Ca2AuSb [Fm-3m], no spin | r2SCAN+rVV10 | bulk modulus B 51 GPa
spinel ZnGa2O4 [Fd-3m] | DFT (PBE) | bulk modulus B 169 GPa; vs observed: bulk modulus = 233 GPa (spinel)
NaPbLuO4 [Pmc21] | r2SCAN meta-GGA | bulk modulus B 108 GPa
D022 TaPd3 [I4/mmm] | r2SCAN meta-GGA | bulk modulus B 231 GPa